First-principles data

## Ba2SiS4 (space group P21/m)
SevenNet-l3i5 (machine-learned potential) results
energy of formation: -1.65 eV/atom

## ZnHfN2 (space group I-42d, tetragonal)
MS-B86bl results
energy of formation: -0.79 eV/atom